AM05 run on GaAlIn2PAs3 [Pmm2] finished: energy of mixing from GaAl3PAs3 and GaIn3PAs3 in the Pmm2 structure = 9.090 meV/atom